Computed values

transition-state theory on optB88-vdW//r2SCAN+rVV10 run on amorphous Al2O3 with 7.2 OH/nm², reaction [C5H7O2]* + AlMe2(OiPr) → Me* + [C5H7O2]AlMe(OiPr)* (AlMe2(OiPr) = isopropoxodimethylaluminium) at a full inhibitor layer of acetylacetone (enol) (bound by Hacac + OH* → C5H7O2* + H2O; 3.6 per nm²), at a gas pressure of 10 Pa, in a 1.11 nm² simulation cell (remark: not checked against measurements; a higher saddle may lie on the way; a product has no bond to the surface, and might desorb; an unconfirmed saddle; one patch of a glass that a learned potential made; the slab has a lower form; with estimated vibrations) finished: log10 of the net rate per site in s⁻¹ at 150 °C, ignoring competing reactions = -14.9, log10 of the net rate per site in s⁻¹ at 250 °C, ignoring competing reactions = -10.5, log10 of the net rate per site in s⁻¹ at 350 °C, ignoring competing reactions = -9.4